Calculated properties

With SevenNet-l3i5 (machine-learned potential), we obtain for ScAsO4 (Cmcm, No. 63) a formation energy of -2.2 eV per atom.
Calculations on NbVMo2 (Fm-3m, No. 225) with HSE06 (remark: doubtful: it includes the strain energy of another functional's geometry) yield a formation energy of -0.1 eV per atom.
With MS0, we obtain for Sc3RhNi2Ge3 (Amm2, No. 38) (remark: doubtful: it includes the strain energy of another functional's geometry) a formation energy of -0.9 eV per atom.
With r2SCAN+rVV10, we obtain for Sc6BiSe3 (P21/m, No. 11) a formation energy of -1.2 eV per atom.
Calculations on Ag2SnSSe2 (Cmc21) with HSE06 yield a formation energy of -0.3 eV per atom.
With PET-OMat-S (machine-learned potential), we obtain for La2Y2Zn3Ga (R3m) a formation energy of -0.4 eV per atom.
With PBEsol, we obtain for TaRhCuGa (F-43m, No. 216) a formation energy of -0.3 eV per atom.
Calculations on Zr3Te2Se (R32, No. 155) with optPBE-vdW yield a formation energy of -1.0 eV per atom.
With PBEsol, we obtain for Pd3Te2Se2 (Cm, No. 8) a formation energy of -0.3 eV per atom.
Calculations on LiCrGe2O6 (C2/c, No. 15) with r²SCAN yield a formation energy of -2.0 eV per atom.
With PBEsol, we obtain for CdZn3S3Te (Imm2, No. 44) a formation energy of -0.6 eV per atom.
Calculations on ordered As2Te0.5S2.5 (Cm, No. 8) with rev-vdW-DF2 yield a formation energy of -0.2 eV per atom.
Calculations on Pt3AuB4 (C222, No. 21) with PBEsol yield a formation energy of 0.0 eV per atom.
Calculations on RbBe2F5 (C2, No. 5) with WC (remark: doubtful: it includes the strain energy of another functional's geometry) yield a formation energy of -3.2 eV per atom.
Calculations on TlIn4I5 (Immm, No. 71) with HSE06 yield a formation energy of -0.6 eV per atom.
With r2SCAN+rVV10, we obtain for Rh2Ni3 (Immm) a formation energy of 0.0 eV per atom.
With PBEsol, we obtain for TiSnS3Se (Imm2, No. 44) a formation energy of -0.8 eV per atom.
With PBEsol, we obtain for CdHg6SeTe6 (Imm2, No. 44) a formation energy of -0.2 eV per atom.
With SOGGA, we obtain for TiMnAl2 (P4/mmm, No. 123) (remark: doubtful: it includes the strain energy of another functional's geometry) a formation energy of -0.3 eV per atom.
With PBEsol, we obtain for Y4CN (Imma, No. 74) a formation energy of -0.8 eV per atom.
With r²SCAN, we obtain for Tl4InBr5 (I4/m, No. 87) a formation energy of -1.0 eV per atom.
Calculations on LaCe2Fe3Ge9 (Fmm2, No. 42) with PBEsol yield a formation energy of -0.6 eV per atom.
With MACE-MPA-0 (machine-learned potential), we obtain for Ta8Cr (I4/mmm) a formation energy of 0.0 eV per atom.
With LDA, we obtain for Np2NSb (R-3m, No. 166) (remark: doubtful: it includes the strain energy of another functional's geometry) a formation energy of -0.4 eV per atom.
With MS1, we obtain for LaScLu2S6 (Pmn21, No. 31) (remark: doubtful: it includes the strain energy of another functional's geometry) a formation energy of -2.1 eV per atom.
Calculations on ScIn2AlGaN5 (Cm) with HSE06 yield a formation energy of -0.7 eV per atom.
Calculations on SrAg4 (I4/mmm, No. 139) with r²SCAN yield a formation energy of -0.1 eV per atom.
Calculations on MgCd2Hg2S5 (Imm2) with PBEsol+D3 (remark: doubtful: it includes the strain energy of another functional's geometry) yield a formation energy of -0.7 eV per atom.
Calculations on ordered Sc2S2.5Se0.5 (C2/m, No. 12) with SevenNet-0 (machine-learned potential) yield a formation energy of -1.8 eV per atom.
With r²SCAN, we obtain for Au2Cu3In (P-62m) a formation energy of 0.0 eV per atom.
With PBEsol, we obtain for SrY3Pd4 (Cm, No. 8) (remark: doubtful: it relaxed to a cell whose proportions differ from the given one's by over 8%) a formation energy of -0.8 eV per atom.
With HSE06, we obtain for Nb2NiSi2 (Immm) a formation energy of -0.8 eV per atom.